First-principles data

At the r2SCAN+rVV10 level, monoclinic Sc(OH)<sub>2</sub>Br (P2<sub>1</sub>/c, No. 14) shows a formation energy of -2.07 eV/atom.

According to PBE+MBD, orthorhombic tetrafluorophosphorane (Cmcm, No. 63) (scheme: MBD, parts: molecules) has a volume in PBE+MBD of 13.82 Å³ per atom and a lattice energy in PBE+MBD of 32.7 kJ/mol.